intermetallic La₂AgAl₂ in C2/m | r2SCAN | number of electrons in occupied 5d states per La atom: 2.3 | La 5d-band center vs. E_F (occupied states): -1.90 eV | number of electrons in occupied 4f states per La atom: 0.1 | La 4f-band center vs. E_F (occupied states): -1.42 eV | number of electrons in occupied 4d states per Ag atom: 9.7 | Ag 4d-band center vs. E_F (occupied states): -5.61 eV
CsBa₂Mn₂H₁₁ (cesium barium manganese hydride) in I4/mmm | r2SCAN | number of electrons in occupied 1s states per H atom: 1.5 | H 1s-band center vs. E_F (occupied states): -4.29 eV
intermetallic LaNi₄In in F-43m | r2SCAN | number of electrons in occupied 5d states per La atom: 2.8 | La 5d-band center vs. E_F (occupied states): -2.99 eV | number of electrons in occupied 4f states per La atom: 0.3 | La 4f-band center vs. E_F (occupied states): -1.68 eV | number of electrons in occupied 3d states per Ni atom: 8.9 | Ni 3d-band center vs. E_F (occupied states): -1.69 eV
ordered ThSb₀.₅As₀.₂₅P₀.₂₅ in P2/m | r2SCAN+rVV10 | number of electrons in occupied 6d states per Th atom: 2.7 | number of electrons in occupied 5f states per Th atom: 0.5 | Th 5f-band center vs. E_F (occupied states): -1.85 eV | number of electrons in occupied 5s states per Sb atom: 1.4 | Sb 5s-band center vs. E_F (occupied states): -9.46 eV | number of electrons in occupied 5p states per Sb atom: 3.6
YHfGa3 in Cmcm | r2SCAN | number of electrons in occupied 4p states per Ga atom: 2.4 | Ga 4p-band center vs. E_F (occupied states): -2.88 eV
Sc2Ru5B2As in P4/mbm | r2SCAN | number of electrons in occupied 4s states per As atom: 1.5 | As 4s-band center vs. E_F (occupied states): -12.53 eV | number of electrons in occupied 4p states per As atom: 3.4 | As 4p-band center vs. E_F (occupied states): -4.93 eV
intermetallic Sr₆RhZn in Amm2 | r2SCAN | number of electrons in occupied 4d states per Rh atom: 9.1 | Rh 4d-band center vs. E_F (occupied states): -1.87 eV | number of electrons in occupied 3d states per Zn atom: 10 | Zn 3d-band center vs. E_F (occupied states): -7.23 eV
C32H20Cu2Mo4N4O17 in P-1 | r2SCAN+rVV10 | number of electrons in occupied 2p states per N atom: 3.6 | centre of gravity of the occupied N 2p states with respect to the top of the valence band: -5.14 eV | number of electrons in occupied 1s states per H atom: 0.7 | centre of gravity of the occupied H 1s states with respect to the top of the valence band: -5.98 eV | number of electrons in occupied 3d states per Cu atom: 9.2 | centre of gravity of the occupied Cu 3d states with respect to the top of the valence band: -2.01 eV
intermetallic LaMgNiIn₃ in Pmma | r2SCAN | number of electrons in occupied 5d states per La atom: 2.3 | La 5d-band center vs. E_F (occupied states): -2.38 eV | number of electrons in occupied 4f states per La atom: 0.2 | La 4f-band center vs. E_F (occupied states): -1.49 eV | number of electrons in occupied 3d states per Ni atom: 8.9 | Ni 3d-band center vs. E_F (occupied states): -2.06 eV
Ba2BiO4 in P1 | r2SCAN | number of electrons in occupied 2p states per O atom: 5.1 | centre of gravity of the occupied O 2p states with respect to the top of the valence band: -2.99 eV
KHgCo₂Cl₈ (potassium mercury cobalt chloride) in P-1 | r2SCAN+U+rVV10 | number of electrons in occupied 3p states per Cl atom: 5.6 | centre of gravity of the occupied Cl 3p states with respect to the top of the valence band: -1.94 eV
KMgHgCl₅ (potassium magnesium mercury chloride) in C2/c | r2SCAN+rVV10 | number of electrons in occupied 3p states per K atom: 6.0 | centre of gravity of the occupied K 3p states with respect to the top of the valence band: -11.42 eV | number of electrons in occupied 5d states per Hg atom: 10 | centre of gravity of the occupied Hg 5d states with respect to the top of the valence band: -5.18 eV | number of electrons in occupied 3p states per Cl atom: 5.7 | centre of gravity of the occupied Cl 3p states with respect to the top of the valence band: -1.45 eV
intermetallic TaZn₂Ga in P4/mmm | r2SCAN | number of electrons in occupied 4p states per Ga atom: 2.8 | Ga 4p-band center vs. E_F (occupied states): -4.27 eV
Y6As5Se in C2/m | r2SCAN | number of electrons in occupied 4d states per Y atom: 1.9 | number of electrons in occupied 4s states per As atom: 1.5 | As 4s-band center vs. E_F (occupied states): -11.03 eV | number of electrons in occupied 4p states per As atom: 4.0 | As 4p-band center vs. E_F (occupied states): -2.94 eV | number of electrons in occupied 4p states per Se atom: 4.7
Sr2Ni16Al in R3m | r2SCAN | number of electrons in occupied 3d states per Ni atom: 8.9 | Ni 3d-band center vs. E_F (occupied states): -2.03 eV | number of electrons in occupied 3p states per Al atom: 2.5 | Al 3p-band center vs. E_F (occupied states): -4.48 eV
HP2-SiS2 in P21/c | r2SCAN | number of electrons in occupied 3p states per Si atom: 2.2 | number of electrons in occupied 3p states per S atom: 4.6 | centre of gravity of the occupied S 3p states with respect to the top of the valence band: -2.24 eV
ScNiRu₂C (scandium nickel ruthenium carbide) in P4/mmm | r2SCAN | number of electrons in occupied 3d states per Sc atom: 1.8 | Sc 3d-band center vs. E_F (occupied states): -2.51 eV | number of electrons in occupied 3d states per Ni atom: 8.7 | Ni 3d-band center vs. E_F (occupied states): -2.45 eV | number of electrons in occupied 4d states per Ru atom: 7.2 | Ru 4d-band center vs. E_F (occupied states): -2.64 eV
intermetallic PdAgZn₄ in Cmmm | r2SCAN | number of electrons in occupied 4d states per Pd atom: 9.6 | Pd 4d-band center vs. E_F (occupied states): -3.24 eV | number of electrons in occupied 4d states per Ag atom: 9.9 | Ag 4d-band center vs. E_F (occupied states): -5.56 eV | number of electrons in occupied 3d states per Zn atom: 10 | Zn 3d-band center vs. E_F (occupied states): -7.78 eV
intermetallic TaNi₉In₂ in P4/mmm | r2SCAN | number of electrons in occupied 5p states per In atom: 2.5 | In 5p-band center vs. E_F (occupied states): -4.03 eV
intermetallic BaPtPb₃ in I4mm | r2SCAN | number of electrons in occupied 6p states per Pb atom: 2.7 | Pb 6p-band center vs. E_F (occupied states): -2.65 eV
intermetallic Ca₁₂Zn₆Ga in Im-3 | r2SCAN | number of electrons in occupied 3d states per Zn atom: 10 | Zn 3d-band center vs. E_F (occupied states): -7.32 eV | number of electrons in occupied 4s states per Ga atom: 1.7 | Ga 4s-band center vs. E_F (occupied states): -5.28 eV | number of electrons in occupied 4p states per Ga atom: 3.9 | Ga 4p-band center vs. E_F (occupied states): -0.87 eV
intermetallic Ba₃Au₂ in P-3m1 | r2SCAN | number of electrons in occupied 5p states per Ba atom: 6.0 | Ba 5p-band center vs. E_F (occupied states): -14.53 eV | number of electrons in occupied 5d states per Au atom: 9.8 | Au 5d-band center vs. E_F (occupied states): -4.68 eV
LaRh2B2N in I4/mmm | r2SCAN | number of electrons in occupied 5d states per La atom: 1.7 | La 5d-band center vs. E_F (occupied states): -3.50 eV | number of electrons in occupied 4f states per La atom: 0.2 | La 4f-band center vs. E_F (occupied states): -2.65 eV | number of electrons in occupied 4d states per Rh atom: 8.2 | Rh 4d-band center vs. E_F (occupied states): -3.05 eV
intermetallic Ca₂RhAu₃Ga₄ in P-4m2 | r2SCAN | number of electrons in occupied 4p states per Ga atom: 2.5 | Ga 4p-band center vs. E_F (occupied states): -3.27 eV